Computed values

| Compound | Space group | System | Method | Remark | Result |
|---|---|---|---|---|---|
| (100)-oriented Sc2CrB6 surface | Pbam | top layer B, then half a layer of B and Sc | r²SCAN | - | site-projected magnetic moment of the outermost Cr atoms 1.04 μ_B |
| (001)-oriented CrPSe3S surface | C2/m | top layer 2 Se, then Se | r2SCAN+rVV10 | - | site-projected magnetic moment of the outermost Cr atoms 2.79 μ_B |
| Cu(IO3)2 | P21/m | (100) surface, ending in O over I and 4 O | r2SCAN+rVV10 | - | site-projected magnetic moment of the outermost Cu atoms 0.68 μ_B |
| (10-10)-oriented LiYbCu2P2 surface | P-3m1 | top layer half a layer of LiYb, then CuP | r²SCAN | - | site-projected magnetic moment of the outermost Yb atoms 0.25 μ_B |
| (101)-oriented Mn3Pt surface | I4/mmm | top layer half a layer of Mn, then Mn and Pt | r²SCAN | - | site-projected magnetic moment of the outermost Mn atoms 4.21 μ_B |
| (010)-oriented Eu2CdAs2 surface | Cmc2_1 | top layer Eu, then As | r2SCAN+rVV10 | - | site-projected magnetic moment of the outermost Eu atoms 6.91 μ_B |
| MnB4 (manganese tetraboride) | Immm | (001) facet, top layer 2 B, then Mn | r²SCAN | - | site-projected magnetic moment of the outermost Mn atoms 1.54 μ_B |
| (20-1)-oriented Ce3Al2I2 surface | C2/m | top layer I, then Ce | r2SCAN+rVV10 | - | site-projected magnetic moment of the outermost Ce atoms 1.16 μ_B |
| LiEu4(CN2)3I3 | P63/mmc | (11-22) surface, ending in half a plane of Eu over half a plane of I, half a plane of N, half a plane of LiC, half a plane of N, half a plane of I, half a plane of Eu and N | r²SCAN | - | site-projected magnetic moment of the outermost Eu atoms 6.71 μ_B |
| RuO2 (ruthenium(IV) oxide) | Pa-3 | (111) facet, top layer 3 O, then O | r²SCAN | - | site-projected magnetic moment of the outermost Ru atoms 0.69 μ_B |
| (001)-oriented ErTiGe surface | P4/nmm | top layer Er, then Ge | r²SCAN | 4f moments left out | site-projected magnetic moment of the outermost Ti atoms 0.70 μ_B |
| (100)-oriented Rb2CuBr2Cl2 surface | Cmce | top layer Br, then Rb | r2SCAN+rVV10 | - | site-projected magnetic moment of the outermost Cu atoms 0.55 μ_B |